compound, space group, case, theory, remark, result
Sr₂GaNbN₄, P4mm, -, PET-OMat-S (machine-learned potential), -, lowest optical-branch frequency at the BZ center (negative for an imaginary mode) -53.03 cm^-1
MgInAlO₄, R3m, -, PBE, -, elastic Debye temperature θ_D 551.1 K
SiO₂, I4₁/amd, at 4 GPa, PBE, doubtful: it includes the strain energy of another functional's geometry, enthalpy relative to the P41212 phase 90.49 meV atom⁻¹
ordered Sn₀.₂₅Ge₀.₇₅Se, Pm, [100] axis strained uniaxially by -2%, HSE06@PBE, -, computed energy gap 0.99 eV